Simulation summary

crystal	symmetry	system	method	result	measured
ZrZnCu₂Se₄	I4̄2m	-	vdW-DF-cx	heat of formation -0.5 eV/atom	-
CO₂ (carbon dioxide)	Fm3̄m	at 4 GPa	r²SCAN+rVV10	mass per unit volume 3.386 g/cc; mean nearest-neighbour (NN) spacing 1.914 angstrom; smallest separation between any carbon atom and another atom 1.914 angstrom	CO2 (solid, Pa-3) at ambient pressure: density 1.565 g/cm³ (193 K)
PdHf₃	Pm3̄n	-	r²SCAN+SOC	calculated band-gap energy 0.0 eV	-
Al₇Pd₂Y₃	R3̄m	-	DFT-PBEsol	mean atomic volume 19 Å^3/atom	-